Simulation summary

Crystal, Space group, Case, Theory, Remark, Average electron effective mass [m₀]
monoclinic Zn4S3Te, "Cm, no. 8", (001) plane strained biaxially by -3%, DFT (r2SCAN), -, 0.20
hexagonal indium gallium aluminum oxide (In2GaAlO6), "P-6m2, no. 187", (0001) plane strained biaxially by -0.75%, DFT-PBE, -, 0.23
HfSn3O8, C222, -2.25% biaxial strain in the (001) plane, mBJ, -, 0.43
MgCd4Zn3O8, Pm, -1.2% uniaxial strain along [001], revTPSS, doubtful: the gap is so narrow that the bands may be inverted, 0.07